| crystal | functional | remark | result |
|---|---|---|---|
| Fm$\bar{3}$m Au(100)/Fm$\bar{3}$m LaP(100) | r2SCAN+rVV10 | - | shortest distance across the interface 2.41 Å; dipole-induced potential shift at the interface 1.52 eV |
| P6/mmm BaAg5(11-21) on Cmcm CaSO4(001) | r2SCAN+rVV10 | this method failed a lab check: work of separation | ideal work of separation (W$_{sep}$) 0.438 J m⁻² |
| junction between In$_{0.75}$Al$_{0.25}$As$_{0.3125}$P$_{0.125}$Sb$_{0.5625}$ and Hg$_{0.3125}$Mg$_{0.6875}$S$_{0.125}$Te$_{0.875}$, (110) orientation, at the in-plane lattice constant of MgSe$_{0.1875}$Te$_{0.8125}$ | HSE06 with spin–orbit coupling | this method failed a lab check: barrier for electrons | CBO (Hg$_{0.3125}$Mg$_{0.6875}$S$_{0.125}$Te$_{0.875}$ relative to In$_{0.75}$Al$_{0.25}$As$_{0.3125}$P$_{0.125}$Sb$_{0.5625}$) 0.519 eV |
| F-43m BN(110) on P3121 GeO2(10-11) | r2SCAN+rVV10 | - | shortest distance across the interface 1.43 Å |
| I4/mcm TlInSe$_2$(100)/P6$_3$mc CdS(10$\bar{1}$0) heterostructure | r2SCAN+rVV10 with HSE06 band edges | - | VBO (TlInSe$_2$ relative to CdS) 0.817 eV; CBO (TlInSe$_2$ relative to CdS) -0.426 eV |
| P6$_3$/mmc BN(0001)/P2/c LuTaO$_4$(010) | r2SCAN+rVV10 | - | ideal work of separation (W$_{sep}$) 0.310 J m⁻²; shortest distance across the interface 2.65 Å; dipole-induced potential shift at the interface -0.258 eV |
| Pnma NiSi(111)/Fm$\bar{3}$m ThGe(100) | r2SCAN+rVV10 | - | ideal work of separation (W$_{sep}$) 2.76 J m⁻²; shortest distance across the interface 2.33 Å; contact potential difference 0.624 eV |
| Im-3m V(110) on I4/mmm Sr4P2O(001), fit 2 | r2SCAN+rVV10 | - | shortest distance across the interface 2.60 Å; dipole-induced potential shift at the interface 3.21 eV |
| F-43m GaSb(110) on I4/mmm Ba2ZrO4(001) | r2SCAN+rVV10 with HSE06 band edges | - | VBO (GaSb relative to Ba$_2$ZrO$_4$) 3.23 eV; CBO (GaSb relative to Ba$_2$ZrO$_4$) -0.767 eV |
| Fm-3m Pt(111) on Pm-3m ScPt(111), fit 2 | r2SCAN+rVV10 | - | ideal work of separation (W$_{sep}$) 3.77 J m⁻²; shortest distance across the interface 2.48 Å; contact potential difference 3.01 eV |
| Pm-3m YPt3(111) on P4/mbm KAlF4(102) | r2SCAN+rVV10 with HSE06 band edges | this method failed a lab check: a barrier's change between two metals on one substrate | electron barrier height 2.90 eV; hole barrier height 6.80 eV |
| Fm-3m Li2Te(111) on F-43m GaAs(111)B | r2SCAN+rVV10 | - | ideal work of separation (W$_{sep}$) 0.574 J m⁻²; shortest distance across the interface 2.59 Å; dipole-induced potential shift at the interface -0.838 eV |
| Fm$\bar{3}$m MgO(100)/I4/mmm Sr$_4$P$_2$O(001) | r2SCAN+rVV10 | - | ideal work of separation (W$_{sep}$) 0.590 J m⁻²; shortest distance across the interface 2.60 Å; dipole-induced potential shift at the interface -0.169 eV |
| P-3m1 SrMg2Sb2(10-11) on Fm-3m CaF2(110) | r2SCAN+rVV10 | - | ideal work of separation (W$_{sep}$) 0.676 J m⁻²; shortest distance across the interface 1.94 Å; dipole-induced potential shift at the interface 1.82 eV |
| single-layer Sb$_2$Te$_3$ in contact with Sb(0001) | r2SCAN+rVV10 with HSE06 band edges | this method failed a lab check: a barrier's change between two contacts, against spectra | electron barrier height -0.240 eV; hole barrier height 0.974 eV |
| I4/mcm Ta$_5$Ge$_3$(101)/Fdd2 Ag$_2$O$_3$(010) | r2SCAN+rVV10 | - | shortest distance across the interface 1.81 Å; dipole-induced potential shift at the interface -2.20 eV |